DFT results

[isotropic Eliashberg theory in r²SCAN] H2 Hg1 La2 [#139]: superconducting critical temperature T_c (isotropic Migdal–Eliashberg, r2SCAN) = 0.8 K
[isotropic Eliashberg theory in r²SCAN] Be2 Rh1 [#227]: superconducting critical temperature T_c (isotropic Migdal–Eliashberg, r2SCAN) = 0.3 K; vs measured: Be2 Rh1 (phase not stated): superconducting temperature 1.37 K
[isotropic Eliashberg theory in r²SCAN] Al1 Ge2 Nb12 Te1 [#202]: superconducting critical temperature T_c (isotropic Migdal–Eliashberg, r2SCAN) = 24.3 K
[isotropic Eliashberg theory in r²SCAN] Ac3 Au2 Rh2 [#65]: superconducting critical temperature T_c (isotropic Migdal–Eliashberg, r2SCAN) = 1.3 K
[isotropic Eliashberg theory in r²SCAN] B2 Rh3 Y1 [#191]: superconducting critical temperature T_c (isotropic Migdal–Eliashberg, r2SCAN) = 4.4 K
[isotropic Eliashberg theory in r²SCAN] Pt4PbSb7 [R3]: superconducting critical temperature T_c (isotropic Migdal–Eliashberg, r2SCAN) = 0.0 K
[isotropic Eliashberg theory in r²SCAN] Be2 Cu1 Sc1 [#166]: superconducting critical temperature T_c (isotropic Migdal–Eliashberg, r2SCAN) = 1.0 K
[isotropic Eliashberg theory in r²SCAN] N1 O1 Y2 [#166]: superconducting critical temperature T_c (isotropic Migdal–Eliashberg, r2SCAN) = 1.0 K
[isotropic Eliashberg theory in r²SCAN] K1 O6 Os2 [#225]: superconducting critical temperature T_c (isotropic Migdal–Eliashberg, r2SCAN) = 0.0 K; vs measured: K1 O6 Os2 (β-pyrochlore, Fd-3m): superconducting temperature 9.6 K (dc magnetization)
[isotropic Eliashberg theory in r²SCAN] La1 Mg2 [#194]: superconducting critical temperature T_c (isotropic Migdal–Eliashberg, r2SCAN) = 3.6 K; vs measured: La1 Mg2 (C15, Fd-3m): superconducting temperature 1.05 K
[isotropic Eliashberg theory in r²SCAN] CaPdH2 [P4/mmm]: superconducting critical temperature T_c (isotropic Migdal–Eliashberg, r2SCAN) = 0.6 K
[isotropic Eliashberg theory in r²SCAN] Ga1 In1 Pd1 Te3 [#156]: superconducting critical temperature T_c (isotropic Migdal–Eliashberg, r2SCAN) = 4.4 K
[isotropic Eliashberg theory in r²SCAN] C1 Ru1 Tc2 [#164]: superconducting critical temperature T_c (isotropic Migdal–Eliashberg, r2SCAN) = 2.1 K
[isotropic Eliashberg theory in r²SCAN] B2 Ca1 Rh3 [#191]: superconducting critical temperature T_c (isotropic Migdal–Eliashberg, r2SCAN) = 0.0 K